{"compound": "K2NaScCl6", "space_group": "P21/c, monoclinic", "method": "r²SCAN", "band gap Eg neglecting spin-orbit coupling (r2SCAN) [eV]": 4.60}
{"compound": "ScHfGaGe3", "space_group": "Amm2, orthorhombic", "method": "r²SCAN", "imaginary part of the interband dielectric function at 3 eV": 19, "imaginary part of the interband dielectric function at 5 eV": 12}
{"compound": "Y2SbAs", "space_group": "R-3m, rhombohedral", "method": "r²SCAN+rVV10", "mean atomic volume [Å3/atom]": 27}
{"compound": "SrPb2MnCl8", "space_group": "P2/m, monoclinic", "method": "r²SCAN+U+rVV10", "Bader volume averaged over Sr sites [Å3]": 19.2, "Bader volume averaged over Pb sites [Å3]": 24.1, "Bader volume averaged over Mn sites [Å3]": 11.6, "Bader volume averaged over Cl sites [Å3]": 33.1}
{"compound": "Fr3CoCl5", "space_group": "I4/mcm", "method": "r²SCAN+U+rVV10", "mean atomic volume [Å3/atom]": 35}
{"compound": "AsP3", "space_group": "Pm", "method": "r²SCAN+rVV10 shifted to the HSE06 gap", "refractive index extrapolated to infinite wavelength": 3.98, "high-frequency relative permittivity": 15.9, "n at 589 nm": 3.74, "zero-frequency electronic birefringence Δn(0)": 1.483, "Δn(589 nm)": 0.633, "photon energy hν at the 1 per micron onset of direct absorption [eV]": 0.51}
{"compound": "Ac2SeSF2", "space_group": "P-3m1, trigonal", "method": "r²SCAN", "me* in the ab plane [m_e]": 0.42, "electron effective mass along c [m_e]": 0.39}
{"compound": "Ti4InC2", "space_group": "R-3m, rhombohedral", "method": "r²SCAN", "CIELAB lightness L*": 74, "a* value": 2, "yellowness (b*)": 1, "C* value in CIELAB color space": 3}